With HSE06 hybrid DFT, we obtain for an atomically thin sheet of PtS2 [P-3m1, No. 164] (1L nanosheet) a CBM depth below vacuum of 4.4 eV. With PBE0@PBE, we obtain for the (110) surface of zinc-blende CdS [F-43m] (14.6 Å film) a CBM depth below vacuum of 4.1 eV. In the lab, CdS (P63mc) shows an electron affinity of 4.5 eV. With HSE06 hybrid DFT, we obtain for the (100) surface of ordered Ga0.2Al0.8Sb [Imm2, No. 44] (4.4 Å thick layer) a CBM depth below vacuum of 3.5 eV. Calculations on the (010) surface of Ga2GeSiO7 [Cm, No. 8] (4.1 Å thick layer) with HSE06@PBE yield a CBM depth below vacuum of 5.4 eV. With DFT (PBEsol), we obtain for the (001) surface of rock-salt SnTe [Fm-3m, No. 225] (15.7 Å thick layer) a CBM depth below vacuum of 3.9 eV. As measured, SnTe (cubic, Fm-3m) has an electron affinity of 4.5 eV (298 K). With r2SCAN meta-GGA, we obtain for the (100) surface of ordered Ge0.5Si0.5O2 [P-42_1m, No. 113] (8.7 Å thick layer) a CBM depth below vacuum of 5.4 eV. Calculations on the (110) surface of chalcopyrite CuGaSe2 [I-42d] (6.0 Å film) with HSE06 hybrid DFT yield a CBM depth below vacuum of 4.4 eV. Experimentally, CuGaSe2 (I-42d) has an electron affinity of 4 eV. Calculations on the (110) surface of NbN [I4_1md, No. 109] (6.1 Å thick layer) with DFT (PBEsol) yield a CBM depth below vacuum of 2.9 eV. Calculations on As substituting for O in a sheet of MgTiO3 (1 in 18) with HSE06 hybrid DFT (remark: doubtful) yield a CBM depth below vacuum of 2.6 eV. With HSE06 hybrid DFT, we obtain for an atomically thin sheet of SnS2 a CBM depth below vacuum of 4.9 eV. With rev-vdW-DF2, we obtain for an atomically thin sheet of Hf2TiS6 [C2/m, No. 12] (2-layer stack) a CBM depth below vacuum of 5.8 eV. With DFT (PBE), we obtain for a sheet of 1T-HfSe2 [P-3m1] (3 layers) a CBM depth below vacuum of 5.0 eV. With PBE+D3, we obtain for the (100) surface of ordered Sn0.5Ge0.5O2 [Cmmm, No. 65] (12.9 Å thick layer) a CBM depth below vacuum of 7.1 eV. With DFT (PBEsol), we obtain for the (110) surface of zinc-blende GaP (7.7 Å thick layer) a CBM depth below vacuum of 4.2 eV. In experiments on it, the electron affinity is 3.45 eV (single crystal, (110) face, cleaved surface, approximate preliminary value, photoemission). Calculations on the (11-20) surface of MgSnAs2 [R3m, No. 160] (8.6 Å thick layer) with DFT (PBEsol) yield a CBM depth below vacuum of 4.5 eV. Calculations on a (11-20) film of MgTe (about 9 Å thick, with S for the outermost Te) with HSE06 hybrid DFT yield a CBM depth below vacuum of 3.0 eV.